First-principles data

Task: estimate the r2SCAN0 result for thallous borohydride (TlBH4) (P4_2/nmc).
Answer: net moment 0.00 μB per atom

Q: What does DFT-r2SCAN give for HfCrB4 (P6/mmm)?
A: The net moment is 0.35 μB per atom.

Task: estimate the DFT-r2SCAN result for CsCl-type nickel monosilicide.
Answer: net moment 0.00 μB per atom

Q: What does DFT-r2SCAN give for Hf3GeC (Cmcm)?
A: The net moment is 0.00 μB per atom.

Q: What does r2SCAN+rVV10 give for Ba2OTe (P4/nmm)?
A: The net moment is 0.00 μB per atom.

Q: What does DFT-r2SCAN give for UMoC2 (Pnma)?
A: The net moment is 0.00 μB per atom.

Q: What does r2SCAN+rVV10 give for Ba2Bi3 (Immm)?
A: The net moment is 0.00 μB per atom.

Task: estimate the DFT-r2SCAN result for NaCd4As3 (R-3m).
Answer: net moment 0.00 μB per atom

Task: estimate the r2SCAN+rVV10 result for ZnBe2Te3 (Imm2).
Answer: net moment 0.00 μB per atom

Task: estimate the DFT-HSE06 result for spinel zinc indate.
Answer: net moment 0.00 μB per atom

Q: What does DFT-r2SCAN give for Nb3GaC2 (P6_3/mmc)?
A: The net moment is 0.00 μB per atom.

Task: estimate the rev-vdW-DF2 result for behierite (tantalum orthoborate).
Answer: net moment 0.00 μB per atom

Task: estimate the DFT-r2SCAN result for LaSiTe3 (P2_1/c).
Answer: net moment 0.00 μB per atom

Task: estimate the DFT-r2SCAN result for Li2AgSn (F-43m).
Answer: net moment 0.00 μB per atom

Task: estimate the r2SCAN+rVV10 result for zinc-blende BeS (F-43m).
Answer: net moment 0.00 μB per atom

Q: What does DFT-r2SCAN give for Mg5Ru (C2/m)?
A: The net moment is 0.00 μB per atom.